First-principles data

BiSc8Sb5 in #82 by r2SCAN => magnetisation 0.21 T, spin polarisation at Fermi level 48 %
La8IrSn2 in C2/m by r2SCAN => mean Bader basin volume (La) 29.3 Å³, mean Bader basin volume (Ir) 35.2 Å³, mean Bader basin volume (Sn) 41.6 Å³
Pt4NiCa2Ge3 in #115 by r2SCAN => states at the Fermi level per eV per atom of its element (Ca 3d) 0.29, states at the Fermi level per eV per atom of its element (Ni 3d) 1.35, states at the Fermi level per eV per atom of its element (Pt 5d) 0.48, states at the Fermi level per eV per atom of its element (Ge 4s) 0.043, states at the Fermi level per eV per atom of its element (Ge 4p) 0.53
Cu5Pd6Si in #65 by r2SCAN => field gradient Vzz (Si) -0.76 ×10²¹ V/m², field gradient's asymmetry (Si) 0.73
PtIrCaSi2 in #119 by r2SCAN => interband ε2 (3 eV) 11, interband ε2 (5 eV) 7.3
SrKSbS4 in #11 by r2SCAN+rVV10 => nearest neighbours (Sb–S) 2.32 Å, nearest neighbours (Sr–S) 3.02 Å, nearest neighbours (K–S) 3.20 Å
InRuNb6 in #200 by r2SCAN => electrons per atom (filled shells, In 5p) 2.3, band centre from the Fermi level (filled shells, In 5p) -2.91 eV
EuCsI3 in #127 by r2SCAN+rVV10 => hole mass (in the ab plane) 17 m_e
TaNi2Pt6 in C2/m by r2SCAN => elastic constant (C11) 388 GPa, elastic constant (C12) 213 GPa, elastic constant (C13) 182 GPa, elastic constant (C22) 330 GPa, elastic constant (C23) 220 GPa, elastic constant (C33) 370 GPa
AlMnSc2C in #123 by r2SCAN => electrons per atom (filled shells, Sc 3d) 1.9, band centre from the Fermi level (filled shells, Sc 3d) -2.14 eV, electrons per atom (filled shells, Mn 3d) 5.5, band centre from the Fermi level (filled shells, Mn 3d) -2.97 eV, electrons per atom (filled shells, Al 3p) 2.6, band centre from the Fermi level (filled shells, Al 3p) -1.99 eV
CuRhSrBa in #160 by r2SCAN+rVV10 => reflectance (450 nm) 49 %, reflectance (550 nm) 45 %, reflectance (633 nm) 45 %, reflectance (650 nm) 44 %
GaAg2BaS4 in #23 by r2SCAN => mean Bader basin volume (Ag) 20.7 Å³, mean Bader basin volume (Ba) 25.2 Å³, mean Bader basin volume (Ga) 12.0 Å³, mean Bader basin volume (S) 26.3 Å³
MnYb2S4 thiospinel by r2SCAN => mean Bader charge (Yb) 1.85 e, mean Bader charge (Mn) 1.31 e, mean Bader charge (S) -1.25 e
NiPd2Au in R-3m by r2SCAN => states at the Fermi level 0.51 per eV per atom
Zn2AgZr in #63 by r2SCAN => width of hyperbolic range 0.00 eV, mean interband ε2 from 800 to 2500 nm 35
Ga3Zn4AgBa2 in #115 by r2SCAN => colour CIELAB (L*) 81, colour CIELAB (a*) 0.00, colour CIELAB (b*) 5, colour CIELAB (C*) 5